PBEsol run on CuCrO2 (Cmcm), +3% uniaxial strain along [100] finished: longest distance from Cu to its first shell of neighbours = 1.831 Å, mean transverse strain = -0.610 %
r2SCAN run on wurtz-stannite MgCu2SiS4, biaxially strained by +1.5% in the (001) plane finished: longest distance from Cu to its first shell of neighbours = 2.342 Å, strain normal to the (001) plane = -1.014 %
r2SCAN run on BaLaCuO4 (I4mm), biaxially strained by +3% in the (001) plane (remark: doubtful: two programs disagree under PBEsol) finished: longest distance from Cu to its first shell of neighbours = 2.130 Å
r2SCAN run on Au3Cu5 (Cmmm) finished: longest distance from Cu to its first shell of neighbours = 2.767 Å
r2SCAN run on La2PtCu (Amm2), -3.6% biaxial strain in the (100) plane finished: longest distance from Cu to its first shell of neighbours = 3.137 Å, strain normal to the (100) plane = 4.744 %
r2SCAN run on CuSi2P3 (Imm2) finished: longest distance from Cu to its first shell of neighbours = 2.264 Å
r2SCAN run on Ir2Rh2Cu (Cm), under 20 GPa finished: longest distance from Cu to its first shell of neighbours = 2.632 Å, change in volume = -5.734 %
r2SCAN run on Cu2GeTe3 (Imm2) finished: longest distance from Cu to its first shell of neighbours = 2.566 Å